Within HSE06, the (Sc$_\text{Ga}$–V$_\text{Ga}$) defect complex in α-GaN (charge 0, spin 3/2, about Cs symmetry, nucleus: Ga with 4 N at 1.92 to 1.94 Å, 3.9 Å from the atom with the most spin, mean of 2 alike) (remark: the isotropic part lacks core polarization) is found to have a ⁶⁹Ga A-tensor eigenvalue of least magnitude of -32.0 MHz, a gallium-69 hyperfine parameter along the principal axis of second-strongest coupling of -32.2 MHz and a ⁶⁹Ga A-tensor eigenvalue of largest magnitude of -33.0 MHz.